La2FeCoSn2N2 (P-4m2) by r2SCAN (remark: doubtful: it includes the strain energy of another functional's geometry) -> energy of mixing ΔE_mix (reference states: LaCoSnN and LaFeSnN, both in space group P4/nmm) -2.948 meV atom⁻¹